Calculated properties

We ran r²SCAN on Al3C2NTi6 in Cm and found that its near-Fermi-level density of states (DOS, window half-width ≈ 0.4 eV) is 0.425 states/eV per atom. We ran GGA-PBEsol on La4PbRh4Si3 in I4mm and found that its near-Fermi-level density of states (DOS, window half-width ≈ 0.4 eV) is 0.886 states/eV per atom, its G_Hill is 32.69 GPa, its Young's modulus (Voigt–Reuss–Hill average) is 85.00 GPa, its single-crystal elastic constant C11 is 170.9 GPa, its single-crystal elastic constant C12 is 18.40 GPa and its single-crystal elastic constant C13 is 49.48 GPa. We ran GGA-PBEsol on BaIn4La in P6/mmm and found that its near-Fermi-level density of states (DOS, window half-width ≈ 0.4 eV) is 0.669 states/eV per atom, its G_Hill is 21.82 GPa, its Young's modulus (Voigt–Reuss–Hill average) is 54.95 GPa, its single-crystal elastic constant C11 is 76.21 GPa, its single-crystal elastic constant C12 is 28.24 GPa and its single-crystal elastic constant C13 is 27.59 GPa. We ran rVV10 on As2CaGe2 in C2/m and found that its near-Fermi-level density of states (DOS, window half-width ≈ 0.4 eV) is 0.092 states/eV per atom and its highest zone-center phonon frequency of the computed cell is 215.2 cm-1. We ran rVV10 on GeTe in R-3m and found that its near-Fermi-level density of states (DOS, window half-width ≈ 0.4 eV) is 0.113 states/eV per atom and its energy difference ΔE with respect to the R3m phase is 29.39 meV/atom. When CCr in Fm-3m is calculated with LDA (VWN), the near-Fermi-level density of states (DOS, window half-width ≈ 0.4 eV) is 1.003 states/eV per atom, the spin polarization near the Fermi level is 36.48 % and the maximum atom-resolved spin moment is 1.041 μ_B. When CSi5 in P-6m2 (-3% strain along [1-100], no Poisson relaxation) is calculated with SCAN, the near-Fermi-level density of states (DOS, window half-width ≈ 0.4 eV) is 0.115 states/eV per atom. When PtTa4 in Fmmm is calculated with LDA, the near-Fermi-level density of states (DOS, window half-width ≈ 0.4 eV) is 1.007 states/eV per atom. We ran rev-vdW-DF2 on CN5V2W4 in P3m1 and found that its near-Fermi-level density of states (DOS, window half-width ≈ 0.4 eV) is 0.533 states/eV per atom. When O8P2SrTa in C2/m is calculated with GGA-PBEsol, the near-Fermi-level density of states (DOS, window half-width ≈ 0.4 eV) is 0.421 states/eV per atom. When NiPd4 in Fmmm is calculated with AM05, the near-Fermi-level density of states (DOS, window half-width ≈ 0.4 eV) is 1.572 states/eV per atom, the spin polarization near the Fermi level is -30.98 % and the maximum atom-resolved spin moment is 0.894 μ_B. We ran GGA-PBEsol on AsLa6PSe4 in C2/m and found that its near-Fermi-level density of states (DOS, window half-width ≈ 0.4 eV) is 0.486 states/eV per atom. We ran vdW-DF2 on Se3W in P21/c and found that its near-Fermi-level density of states (DOS, window half-width ≈ 0.4 eV) is 0.403 states/eV per atom. When Cr2V3 in Fmmm is calculated with vdW-DF-cx, the near-Fermi-level density of states (DOS, window half-width ≈ 0.4 eV) is 1.187 states/eV per atom. We ran r²SCAN on Al2C4Mo3Ta3 in P-3m1 and found that its near-Fermi-level density of states (DOS, window half-width ≈ 0.4 eV) is 0.450 states/eV per atom. When Au4CaPd6Y in Immm is calculated with r²SCAN+SOC, the near-Fermi-level density of states (DOS, window half-width ≈ 0.4 eV) is 0.480 states/eV per atom.